Computed values

Task: estimate the PBE0-D4//rev-vdW-DF2 result for the sublimation 1/2 Zn2(C10H12NO)2(Et)2(s) → ZnC12H17NO(g) (C10H12NO has SMILES CC(C)N=c1cccccc1[O-]) (molecular crystal, space group P-1, 1 formula unit per primitive cell) (remark: the same calculation in rev-vdW-DF2 missed its lab check on differences between like compounds).
Answer: static sublimation energy (no vibrations) 114.6 kJ/mol and sublimation enthalpy at 298 K (estimated as the static energy minus 2RT) 109.6 kJ/mol

Q: What does r2SCAN+rVV10 give for the etch step (*Si)2SiF2 + HCl(g) → (*Si)SiClF2 + *SiH (HCl breaking the Si-Si back bond; once the site has reacted with 1 F2) on Si(100)-2×1 with the dangling bond of every dimer atom saturated by one F (1.18 nm² cell) (remark: this method missed its lab check on barriers)?
A: The activation barrier (from the adsorbed state) is 1.68 eV, the transition-state energy (relative to the separated reactants) is 1.46 eV, the reverse barrier is 2.27 eV and the overall barrier (largest rise from any state to a later one) is 1.68 eV.

Task: estimate the transition-state theory on RPBE with r2SCAN+rVV10's prefactor result for a single Cu adatom on the Cu_0.75Ga_0.25 surface alloy on Cu(111) (alloyed in the top layer only) (remark: not checked against measurements; the added element's arrangement is assumed; only a scale, as the barrier is under 3 kT).
Answer: rate per path of hopping in the easiest direction (400 °C) 1.4e+11 s⁻¹

Task: estimate the HISS result for an O vacancy with added 2 H near the interface of amorphous SiO2 on amorphous InGaZnO4 (model 2) (0.5 Å into the amorphous InGaZnO4 from interface 1) (remark: one site in one model; the glass itself may hold the carrier; the passivant doesn't stay bonded at the defect; a nearby site is lower; a lower state of another sort isn't counted; includes a wider rearrangement of the stack; an unsure charge correction; the same calculation in HSE06 missed its lab check).
Answer: transition level above valence band of amorphous InGaZnO4 (+4/+2) 2.71 eV